CrSnSe2 in R-3m by DFT (r2SCAN) => modulus of the Cr atomic spin moment with SO coupling 2.78 μ_B
Cu2ZnMnTe4 in I-42m by r2SCAN+rVV10 => modulus of the Cu atomic spin moment with SO coupling 0.16 μ_B, modulus of the Mn atomic spin moment with SO coupling 4.07 μ_B, net spin moment with SOC 3.39 μB per formula unit
TlPbPuBr6 in P-31c by r2SCAN+rVV10 => modulus of the Pu atomic spin moment with SO coupling 4.64 μ_B
Tl2PbNpCl8 in P2/m by r2SCAN+U => modulus of the Np atomic spin moment with SO coupling 2.72 μ_B, net spin moment with SOC 2.88 μB per formula unit
Co4Ni4Ir in I4/mmm by DFT (r2SCAN) => modulus of the Co atomic spin moment with SO coupling 2.03 μ_B, modulus of the Ni atomic spin moment with SO coupling 0.78 μ_B, modulus of the Ir atomic spin moment with SO coupling 0.77 μ_B, net spin moment with SOC 11.31 μB per formula unit
Ti2Ta in P6/mmm by DFT (r2SCAN) => modulus of the Ti atomic spin moment with SO coupling 0.72 μ_B
Ag2FeSn3Se8 in R-3m by DFT (r2SCAN) => modulus of the Fe atomic spin moment with SO coupling 3.60 μ_B
Y5AuSn3 in P6_3/mcm by DFT (r2SCAN) => modulus of the Y atomic spin moment with SO coupling 0.11 μ_B, net spin moment with SOC 1.15 μB per formula unit
InPu2Cl6 in P-31m by r2SCAN+rVV10 => modulus of the Pu atomic spin moment with SO coupling 4.91 μ_B, net spin moment with SOC 10.71 μB per formula unit
PuAm4O10 in I4/mmm by DFT (r2SCAN) => modulus of the Pu atomic spin moment with SO coupling 3.35 μ_B, modulus of the Am atomic spin moment with SO coupling 4.68 μ_B, modulus of the O atomic spin moment with SO coupling 0.12 μ_B, net spin moment with SOC 23.21 μB per formula unit
Mn6FeIr in P4/mmm by DFT (r2SCAN) => modulus of the Fe atomic spin moment with SO coupling 2.60 μ_B, modulus of the Ir atomic spin moment with SO coupling 0.19 μ_B, net spin moment with SOC 8.92 μB per formula unit
Y2FeAuC in P4/mmm by DFT (r2SCAN) => modulus of the Fe atomic spin moment with SO coupling 2.04 μ_B
BaZnCm2O5 in I4/mcm by DFT (r2SCAN) => size of the spin moment μS per curium atom with spin-orbit interaction included 6.13 μ_B
RbTiSnCl6 in C2 by r2SCAN+U+rVV10 => modulus of the Ti atomic spin moment with SO coupling 0.83 μ_B, net spin moment with SOC 1.00 μB per formula unit
TaMn2Al5 in I4/mmm by DFT (r2SCAN) => modulus of the Mn atomic spin moment with SO coupling 2.79 μ_B, net spin moment with SOC 5.16 μB per formula unit
Na2BiNpSe4 in P2/m by r2SCAN+rVV10 => modulus of the Np atomic spin moment with SO coupling 3.58 μ_B
Cs2PaI6 in Fm-3m by r2SCAN+rVV10 => modulus of the Pa atomic spin moment with SO coupling 0.95 μ_B
Y2Co2Te in P63/mmc by DFT (r2SCAN) => modulus of the Co atomic spin moment with SO coupling 1.66 μ_B
PbPdPaSe3 in P21/m by r2SCAN+rVV10 => modulus of the Pa atomic spin moment with SO coupling 0.79 μ_B
Li2Cu2PaTe4 in C2/m by r2SCAN+rVV10 => modulus of the Pa atomic spin moment with SO coupling 0.76 μ_B
Ag2Cr3TaS8 in P2/m by DFT (r2SCAN) => modulus of the Cr atomic spin moment with SO coupling 2.71 μ_B
Os2OCl8 in C2/m by r2SCAN+rVV10 => modulus of the Os atomic spin moment with SO coupling 0.82 μ_B
Tl3Mn2PaSe6 in C2/m by r2SCAN+rVV10 => modulus of the Mn atomic spin moment with SO coupling 4.38 μ_B
Sr2Rh3IrSb4 in P-4m2 by DFT (r2SCAN) => modulus of the Ir atomic spin moment with SO coupling 0.18 μ_B
NaSr3UO6 in R-3c by r2SCAN+U => modulus of the U atomic spin moment with SO coupling 0.84 μ_B, net spin moment with SOC 0.95 μB per formula unit
Ba4Bi3CuO12 in Im-3m by DFT (r2SCAN) => modulus of the Cu atomic spin moment with SO coupling 0.42 μ_B, net spin moment with SOC 0.40 μB per formula unit
Na3CeAc2S6 in C2/m by r2SCAN+rVV10 => modulus of the Ce atomic spin moment with SO coupling 0.98 μ_B, net spin moment with SOC 0.99 μB per formula unit
V2FePtN in P4/mmm by DFT (r2SCAN) => modulus of the V atomic spin moment with SO coupling 0.66 μ_B, modulus of the Fe atomic spin moment with SO coupling 2.64 μ_B, net spin moment with SOC 1.00 μB per formula unit
TlCr2V3S8 in Cm by DFT (r2SCAN) => modulus of the Cr atomic spin moment with SO coupling 2.72 μ_B, modulus of the V atomic spin moment with SO coupling 1.60 μ_B, net spin moment with SOC 4.00 μB per formula unit
Tl2MoF5 in C2/c by r2SCAN+U => modulus of the Mo atomic spin moment with SO coupling 1.73 μ_B
Y3Ni2Sn2 in Immm by DFT (r2SCAN) => modulus of the Ni atomic spin moment with SO coupling 0.45 μ_B
RbPbPdF6 in Imma by DFT (r2SCAN) => modulus of the Pd atomic spin moment with SO coupling 0.55 μ_B